Calculated properties

Crystal, Symmetry, Case, Theory, Remark, Core-level Cu 2p binding-energy shift (relative to interstitial Cu at charge +1) [eV]
alpha-quartz O2Si, P3_221, "complex formed by a germanium-on-silicon substitution and an interstitial copper atom, charge +1, atom: Cu with 2 O at 1.92 Å, part of the defect", HSE06 ΔSCF on r²SCAN geometries, "such values missed their lab check, which had only other elements", -0.12